First-principles data

r2SCAN+rVV10 run on C9H15NO7 in P2_1 finished: shortest H–O bond length = 0.98 angstrom, shortest H–N bond length = 1.03 angstrom, shortest C–H bond length = 1.08 angstrom, shortest C–O bond length = 1.25 angstrom, C–C nearest-neighbor distance = 1.39 angstrom
r2SCAN + SOC run on Rb3CaSn2Cl9 in P-3m1 finished: r2SCAN+SOC band gap = 2.46 eV
r²SCAN run on YAg(SO4)2 in P2_1/m finished: VB1–VB2 splitting = 0.00 eV
r²SCAN run on WMo2Cr in F-43m finished: L* value = 81, a* value = -1, CIE b* = -2, CIELAB chroma = 2
r²SCAN run on Ba3Lu2O6 in I4/mmm finished: average QTAIM atomic volume of Ba = 24.6 Å3, average QTAIM atomic volume of Lu = 13.2 Å3, average QTAIM atomic volume of O = 16.3 Å3
r²SCAN run on wolframite indium orthotantalate in P2/c finished: modulus of the tantalum nuclear quadrupole coupling e²Qq/h = 851 MHz, highest ν_NQR(Ta) = 173 MHz
r2SCAN shifted to the HSE06 gap run on CsBa2Cr2H11 in I4/mmm finished: photon energy at which the direct absorption coefficient reaches 1 μm⁻¹ = 4.77 eV, calculated absorption threshold measured from the band-gap energy = 0.20 eV, photon energy at which the direct absorption coefficient reaches 10 μm⁻¹ = 4.85 eV, α_dir(589 nm) = 0.00 per μm, η_max of an ideal 0.5 μm thick solar cell (direct transitions only) = 0.0 %
r2SCAN+rVV10 run on Rb2TlPa3Se8 in Cm finished: number of 4p electrons per rubidium atom in filled states = 6.0, Rb 4p-band center vs. E_F (occupied states) = -11.70 eV, number of 6s electrons per thallium atom in filled states = 1.9, Tl 6s-band center vs. E_F (occupied states) = -5.73 eV, number of 6p electrons per thallium atom in filled states = 1.0, number of 6d electrons per protactinium atom in filled states = 2.5
r2SCAN+rVV10 shifted to the HSE06 gap run on C18H16N2O in P-1 finished: 589 nm refractive index along an indicatrix axis inclined at 35° to b = 1.62, principal refractive index at 589 nm (38° from a) = 1.89, refractive index at 46° from [001] at a wavelength of 589 nm = 2.46
HSE06 run on Ba2V2F11 in P3_2 finished: maximum absolute site-projected moment within V spheres = 1.47 μB
HSE06 run on Ba3Mg2PuO9 in P-3m1 finished: calculated bandgap E_g for a single spin orientation = 2.56 eV
r2SCAN shifted to the HSE06 gap run on ErAsTe in Pnma finished: refractive index for 589 nm light polarised parallel to the a-axis = 4.81, index of refraction for b-polarized light (589 nm) = 4.93, refractive index along the c axis at 589 nm = 3.80
r²SCAN run on YPt2ZnAl in I-4m2 finished: real relative permittivity (n² − k²) at 633 nm = -11, imaginary relative permittivity (2nk) at 633 nm = 12
r²SCAN run on NiPdAl2 in P4/mmm finished: 450 nm reflectance = 44 %, 550 nm reflectance = 27 %, 633 nm reflectance = 39 %, 650 nm reflectance = 46 %
r²SCAN run on YGe2NbO8 in I-4m2 finished: m_e* (DOS) = 5.3 m_0, effective conduction band density of states (300 K) = 3e+20 cm^-3, energy separation to the next conduction band = 0.93 eV, m_h = 3.2 m_0, effective hole mass for density of states calculations = 4.9 m_0, valence band effective density of states N_v at 300 K = 2.7e+20 cm^-3
r2SCAN shifted to the HSE06 gap run on lanthanum silver oxysulfide in Pcca finished: refractive index for 589 nm light polarised parallel to the a-axis = 2.59, index of refraction for b-polarized light (589 nm) = 2.62, refractive index along the c axis at 589 nm = 2.58